First-principles data

1. triclinic C6H14F2N2O10Sn2 in P-1, under 1 GPa pressure: sX-LDA theoretical smallest direct gap 3.611 eV, hole eff. mass (directional harmonic avg.) 2.395 m₀
2. rhombohedral Pb4SSe3 in R-3m, lattice fixed to that of Ba4SSe3: revPBE0 theoretical smallest direct gap 2.025 eV
3. ZnAl4As4S in R3m: hybrid DFT (HSE06) theoretical smallest direct gap 2.343 eV
4. monoclinic Ag4Ge2S4TeSe in Cm, under biaxial strain of -2% in the (001) plane: DFT (r2SCAN) theoretical smallest direct gap 0.845 eV
5. rhombohedral cesium copper fluoride CsCuF6 in R-3, under biaxial strain of +1.5% in the (10-10) plane: DFT (r2SCAN) theoretical smallest direct gap 1.348 eV
6. monoclinic AlInB8P6Sb4 in Pm, +1% strain applied along the [010] axis: hybrid DFT (HSE06) theoretical smallest direct gap 0.960 eV, strain energy per atom 1.054 meV/atom, uniaxial stress (tension positive) 2.112 GPa
7. Sc2S3 in Fddd, +1.2% biaxial strain in the (001) plane: hybrid DFT (HSE06) theoretical smallest direct gap 2.045 eV, hole eff. mass (directional harmonic avg.) 0.439 m₀, strain energy per atom 2.394 meV/atom, mean in-plane normal stress in the tension-positive convention 1.472 GPa; vs lab value: unstrained Sc2S3 (Fddd): band gap = 2.8 eV
8. SnH2F2 in C2/c: rev-vdW-DF2 theoretical smallest direct gap 5.319 eV
9. monoclinic sodium silver thallium sulfide Na2AgTl3S6 in C2/m, under biaxial strain of +2.25% in the (001) plane: hybrid DFT (HSE06) theoretical smallest direct gap 1.056 eV, strain energy per atom 6.934 meV/atom, mean in-plane normal stress in the tension-positive convention 2.209 GPa
10. rhombohedral ZrTeFI in R3m, lattice fixed to that of ZrTeHI: HSE06+D3(BJ) theoretical smallest direct gap 0.517 eV, hole eff. mass (directional harmonic avg.) 0.460 m₀
11. monoclinic S in P2_1/c: HSE06+D3(BJ) theoretical smallest direct gap 3.388 eV
12. monoclinic C2H12N12O4 in C2/c, under 2 GPa pressure: HSE06+D3 theoretical smallest direct gap 3.334 eV
13. orthorhombic TaAs2PO10 in Fmmm, under 8 GPa pressure: DFT (LDA) theoretical smallest direct gap 1.172 eV
14. triclinic Pd3P2O8 in P-1: hybrid DFT (HSE06) theoretical smallest direct gap 2.731 eV, arithmetic mean of the Voigt and Reuss shear moduli 32.28 GPa, E_Hill 81.67 GPa, Poisson's ratio νH in the Hill approximation 0.265, speed of sound (longitudinal, polycrystalline) 4.684 km s⁻¹, transverse elastic wave velocity in the polycrystal 2.649 km s⁻¹
15. tetragonal beryllium tin lead arsenide Be2SnPbAs4 in I-4: hybrid DFT (HSE06) theoretical smallest direct gap 0.870 eV
16. GeSi2O6 in C222, +0.8% biaxial strain in the (001) plane: DFT-PBEsol theoretical smallest direct gap 4.465 eV